{"formula": "R-3 TiNb3O6(10-11) on Pm-3m SrTiO3(110)", "xc": "r2SCAN+rVV10", "separation work [J m-2]": 1.83, "d_min (film–substrate) [Å]": 1.81, "interface dipole (ID) [eV]": 0.380}
{"formula": "Ca0.5La0.5O1.07N0.12 in contact with 4H-SiC", "xc": "r2SCAN with hybrid band edges", "remark": "a learned potential made the glass; this method failed a lab check: barrier for electrons", "conduction-edge offset (Ca0.5La0.5O1.07N0.12 minus 4H-SiC) [eV]": -0.474}
{"formula": "HfSe3(101) (P21/m)/LaNbO4(010) (C2/c)", "xc": "r2SCAN+rVV10 with HSE06 band edges", "valence band step from LaNbO4 to HfSe3 [eV]": 3.38, "conduction band step from LaNbO4 to HfSe3 [eV]": -1.05}
{"formula": "TcCoIn", "sg": "I4mm", "xc": "r2SCAN", "magnetic moment per atom [μ_B/atom]": 0.42}
{"formula": "zincblende zinc sulphide", "sg": "F-43m, cubic", "xc": "G0W0 with the Wannier-Mott model (from r2SCAN)", "remark": "with the binding by the Wannier-Mott model", "theoretical optical bandgap at the G0W0/BSE level [eV]": 3.68, "lowest direct exciton energy (G0W0+BSE) [eV]": 3.68, "experiment": "band gap 3.8 eV (zincblende, direct)"}
{"formula": "P-3m1 ZrTe2(0001) on Pnma LaFeO3(110)", "xc": "r2SCAN+rVV10", "d_min (film–substrate) [Å]": 3.28, "interface dipole (ID) [eV]": 0.845}
{"formula": "TiTaC2", "sg": "I41/amd, tetragonal", "xc": "r2SCAN", "mean atomic volume [Å³/atom]": 10.6}
{"formula": "monolayer CaI2 stacked on monolayer HfS2", "xc": "r2SCAN+rVV10 with HSE06 band edges", "conduction band step from HfS2 to CaI2 [eV]": 2.46}
{"formula": "As2O5(100) (P212121)/ZnTe(100) (F-43m)", "xc": "r2SCAN+rVV10 with HSE06 band edges", "valence band step from ZnTe to As2O5 [eV]": -3.55, "conduction band step from ZnTe to As2O5 [eV]": -1.79}
{"formula": "CaZr on top of ZrO2", "xc": "r2SCAN", "remark": "a learned potential made the glass", "work function of the separated electrode [eV]": 2.97, "rigid work of separation [J m-2]": 3.60}
{"formula": "Na3OCl(110) (Pm-3m)/CuGaSe2(110) (I-42d)", "xc": "r2SCAN+rVV10 with HSE06 band edges", "valence band step from CuGaSe2 to Na3OCl [eV]": 0.518, "conduction band step from CuGaSe2 to Na3OCl [eV]": 2.81}
{"formula": "R-3m TlBiS2(10-14) on F-43m InP(110), fit 3", "xc": "r2SCAN+rVV10 with HSE06 band edges", "valence band step from InP to TlBiS2 [eV]": 0.329, "conduction band step from InP to TlBiS2 [eV]": -0.656}